Simulation summary

Pd₄YRaGe₂Si₂ (#123); DFT-r2SCAN; computed band gap Eg 0.00 eV
PbAs₂O₆ (#162); DFT-HSE06; computed band gap Eg 3.83 eV
Ca₂Si₃O₈ (#14); DFT-r2SCAN; computed band gap Eg 5.31 eV
W₁₁OsAl₈O₄₈ (#3), ISPIN = 1; DFT-r2SCAN; computed band gap Eg 1.31 eV
RbPb12MoS14 (R-3); DFT-HSE06; computed band gap Eg 1.13 eV
Zr₅Y₂O₁₃ (#1); DFT-HSE06; computed band gap Eg 5.54 eV
Y₃SiN₄H (#140); DFT-HSE06; computed band gap Eg 2.75 eV
ZnTaNbO6 (Pbcn); DFT-r2SCAN; computed band gap Eg 3.35 eV
Sr₂CuAs₂O₈ (#12); r²SCAN+U; computed band gap Eg 2.53 eV
rhombohedral gallium fluoride; DFT-HSE06; computed band gap Eg 7.40 eV [expt.: band gap 9.8 eV]
strontium peroxide (#15); DFT-HSE06; computed band gap Eg 5.10 eV
Ge15P8Te4 (Pm-3n); DFT-PBEsol; computed band gap Eg 0.38 eV [expt.: Ge15P8Te4 (phase not stated): band gap 0.62 eV (298 K)]
Al₄Hg₃Li₆SiS₁₄ (#143); DFT-HSE06; computed band gap Eg 3.16 eV
Ba7Ca16CdBr48 (P31m); r²SCAN0; computed band gap Eg 5.48 eV
CsZr6GaSi9Te2 (Pmm2); r²SCAN+rVV10; computed band gap Eg 0.00 eV
Hf₃Zn₈Mg₂₄Li₄O₄₀ (#1); DFT-HSE06; computed band gap Eg 5.10 eV